Computed values

HSE06 hybrid DFT predicts that La$_3$NS$_3$ (space group Pnma) has a theoretical minimum direct band gap of 2.22 eV, a theoretical band gap in the presence of spin-orbit coupling of 2.21 eV, a calculated density of 5.16 g/cc and an energy above the convex hull of competing phases of -21 meV atom⁻¹. r2SCAN meta-GGA predicts that the ZnAg$_3$La$_2$ (31-2) surface (space group Cm) has a γ$_{surf}$ of 0.87 J m⁻². Boltzmann equation in r2SCAN+U predicts that Ca$_6$MnAlB$_6$O$_{18}$ (space group P-1) (remark: without scattering by spins) has a ratio of maximum to minimum directional lattice thermal conductivity at 300 K from the Boltzmann transport equation with r2SCAN+U of 1.42, a lowest directional κ$_L$ at 300 K (r2SCAN+U, phonon BTE) of 1.52 W/(m K) and an average κ$_{lat}$ (r2SCAN+U, 300 K) of 1.74 W/(m K). r2SCAN meta-GGA predicts that the Pd$_3$Nb$_{13}$ (111) surface (space group Amm2) has a γ$_{surf}$ of 2.23 J m⁻². rev-vdW-DF2 gives HfTe$_5$ (space group Cmcm) a total magnetic moment per atom of 0.00 μB per atom. r2SCAN+rVV10 gives Ti2NbO6 (space group P-31m) a formation energy per atom of -3.16 eV atom⁻¹. at 0 K, r2SCAN predicts that MgZn4Te5 (space group I-4) has a largest linear electro-optic coefficient at constant strain of 4.07 pm/V, a constant-strain EO figure of merit n³r in the most favorable direction of 77.7 pm/V and a maximum ratio of clamped n³r to the dielectric constant in the field direction of 7.92 pm/V. Boltzmann equation in the hybrid HSE06 predicts that orthorhombic Sr$_2$Ge has a relative coherence contribution to the lattice thermal conductivity at 300 K (HSE06) of 16.52 %, a HSE06 Boltzmann-transport lattice thermal conductivity anisotropy (highest/lowest direction) at 300 K of 1.08, a lowest directional lattice thermal conductivity at 300 K from the Boltzmann transport equation with HSE06 of 1.14 W/(m K), a mean relative phonon linewidth at 300 K (HSE06) of 2.5 % and an average lattice thermal conductivity at 300 K from the Boltzmann transport equation (HSE06) of 1.20 W/(m K). DD-RSH-CAM with spin-orbit coupling predicts that Sc$_2$Sr$_2$O$_5$ (space group Pbam) has a theoretical smallest vertical gap relative to the band gap E$_g$, both from DD-RSH-CAM of 0.03 eV. phonons alone in r2SCAN, at 300 K predicts that YPd2O4 (space group I41/a) has an electron λ$_{mfp}$(300 K) of 9.1 nm. Boltzmann equation in r2SCAN gives BeZnGe$_2$N$_4$ (space group Pc) (temperature: 300) an average κ$_L$ at 300 K (BTE, r2SCAN) of 44.27 W/(m K), a minimum principal component of κ$_{ph}$(300 K) from the BTE at the r²SCAN level of 41.39 W/(m K), a lattice thermal conductivity anisotropy ratio κ$_{max}$/κ$_{min}$ at 300 K (BTE, r2SCAN) of 1.12, an average phonon broadening relative to mode frequency at 300 K from the BTE with the r2SCAN functional of 0.38 % and an off-diagonal fraction κ$_{OD}$/κ$_L$ at 300 K (BTE, r2SCAN) of 0.34 %. DD-r2SCANH with spin-orbit coupling gives Ba$_3$Ti$_3$O$_{12}$B$_2$ (space group P-62m) a theoretical band gap E$_g$ of 4.49 eV. r2SCAN+rVV10 gives BiPtSc (space group F-43m) (remark: only rough, in a semimetal) a median-to-maximum ratio of the plasma frequencies along the three principal axes of 1. r2SCAN meta-GGA gives Au3HfTe4 (space group P-43m) a bulk modulus B of 27 GPa. r2SCAN+U gives Cr$_2$YSbO$_8$ (space group P2$_1$) an average volume per atom of 13.6 Å³/atom. HSE06+D3 predicts that Pr$_2$CF$_2$ (space group P-3m1) (remark: 4f levels left out) has a theoretical band gap E$_g$ of 1.54 eV.